Simulation summary

Calculations on Ag2CoLa4 (C2/m, #12) (at a pressure of 6 GPa) with r2SCAN yield a lattice parameter a of 11.24 Å, a cell length b of 5.123 Å, a c lattice constant of 6.287 Å, a density of 8.112 g/cc and a mean nearest-neighbour (NN) spacing of 2.650 Å. With PET-MAD-S 1.6 (machine-learned potential), we obtain for CaSiCl6 (Fm-3m, #225) a ΔHf of -1.59 eV per atom. With r2SCAN+rVV10, we obtain for V2FeTeO5 (Cm, #8) an average DOS within approximately ±0.2 eV of the Fermi level of 0.595 states/eV per atom, a spin polarization near the Fermi level of 20.44 % and a maximum local spin moment of 3.210 μ_B. Calculations on InAl2P3 (C2/m) (at 0.5 GPa) with PBEsol yield a calculated band-gap energy of 0.45 eV. Calculations on NiCl2 (P21/c) with HSE06 yield a calculated smallest valence-to-conduction band gap at the same k-point of 2.895 eV. As measured, NiCl2 (R-3m) has a band gap of 4.7 eV. With HISS, we obtain for Al6NiRuTi4 (Imm2, #44) a calculated band-gap energy of 0.00 eV. With PBEsol+D3(BJ)-ATM, we obtain for gamma-TiCu (P4/nmm) (+2.25% shear strain between [001] and [100]) a calculated band-gap energy of 0.00 eV. With WC, we obtain for Al4Ga3PdCa2 (P-4m2, #115) a ΔHf of -0.45 eV per atom. With PBEsol, we obtain for NiMnPd6S8 (P2/m, #10) (+0.5% axial strain in the [100] direction) a volume of 16.6 Å³ per atom. With LDA, we obtain for Ba3SSe2 (P-3m1, #164) ((11-20) plane strained biaxially by +2%) a calculated band-gap energy of 1.66 eV. Calculations on Zn3CdSe2Te2 (R3m, #160) with AM05 (remark: doubtful: it includes the strain energy of another functional's geometry) yield a ΔHf of -0.51 eV per atom. Calculations on MgZrRhIn (F-43m) with PBEsol yield a second-order elastic constant C44 of 85.55 GPa, a νH of 0.330, a longitudinal wave speed cL in a polycrystal of 4.935 km/s, a vt (polycrystal) of 2.485 km/s and a Debye temperature ΘD from the average sound velocity of 319.0 K.